Computed values

According to RPBE//r²SCAN+rVV10, the reaction CoCp2 → Co(C5H5)* + C5H5* (dissociative adsorption) on adsorbate-free Ru(0001) (surface cell area 1.01 nm²) (remark: not checked against measurements) has an E_ads before reaction (negative = bound) of 0.03 eV and a reaction energy ΔE, separated reactants → product, at the most favorable site found of -1.79 eV.
At the r²SCAN+rVV10 level, a gain peak (mostly the umbrella of CH3 bonded to Si; the higher in wavenumber of 2 such) in the infrared difference spectrum (after less before, reacting groups only, field normal to the surface, 20 cm-1 line width) of the step SiMe3Cl → SiMe3* + Cl* on bare α-Al2O3(0001) (1.4 nm² cell) (remark: such values missed their lab check in r2SCAN+rVV10; other bonds also changed, which the equation doesn't show; the product may have lower forms) shows a harmonic vibrational wavenumber ν̃ of 1277 cm^-1.
According to PBE0-D4//rev-vdW-DF2, solid Gd(C5H4SiMe3)3 (C5H4SiMe3 has SMILES C[Si](C)(C)c1cc[cH-]c1) (orthorhombic molecular crystal in Pbca with 8 formula units in the unit cell) (remark: the same calculation in rev-vdW-DF2 missed its lab check on differences between like compounds) has a static sublimation energy without vibrational contributions of 134.0 kJ/mol, a latent heat of sublimation at 298 K, estimated by subtracting 2RT from the static energy of 129.0 kJ/mol and a D4 dispersion contribution to the static sublimation energy of 154.6 kJ/mol.
According to all-electron r²SCAN ΔSCF on r²SCAN+rVV10 geometries, a C atom (bonded to O and Cr; one of 6 alike) of gaseous hexacarbonylchromium (Cr(CO)6) (free molecule) has a ΔBE(C 1s) vs. gas-phase CH4 (reference C bonded to 4 H) of 2.68 eV.